AlGa₂P₃ in #119, under biaxial strain of +1.5% in the (001) plane by PBEsol → a-axis length 3.912 angstrom, cell length c 16.10 angstrom, ρ_calc 3.496 g cm⁻³, mean nearest-neighbor separation 2.371 angstrom, minimum distance from Ga to its nearest neighbors 2.370 angstrom, distance from Ga to its farthest first-shell neighbor 2.373 angstrom
TlPO3 in P-421c by PBE0@PBE → calculated band gap Eg 5.2 eV